compound  space group  system  theory  result
GeSiO$_{4}$  P2$_{1}$  (100) surface, 4.3-Å-thick slab  HSE06@PBE  ionization energy 9.72 eV
Pt$_{6}$NiIrSi$_{8}$  Cm  -  PET-OMat-S (machine-learned potential)  formation energy -0.66 eV/atom
LiSrAl$_{2}$InP$_{4}$  P-42m  -  PET-OMat-S (machine-learned potential)  formation energy -0.54 eV/atom
TaWO4  Cmmm  (010) surface, 14.2 Å film  GGA-PBEsol  work function 5.09 eV